Simulation summary

1. As1 Ga3 P1 Sb1 in #44: PET-OMat-S+D3(BJ) (machine-learned potential) (remark: without LO-TO splitting) highest-frequency Γ mode without LO–TO splitting 329 cm-1
2. Cr1 Cu1 F4 in #65: SevenNet-l3i5 (machine-learned potential) (remark: without LO-TO splitting) highest-frequency Γ mode without LO–TO splitting 473 cm-1
3. Co1 Fe1 Pd1 in #107: DFT (PBEsol) (remark: without LO-TO splitting) highest-frequency Γ mode without LO–TO splitting 241 cm-1
4. Al1 Lu1 Ni1 Re1 in #216: DFT (PBEsol) (remark: without LO-TO splitting) highest-frequency Γ mode without LO–TO splitting 278 cm-1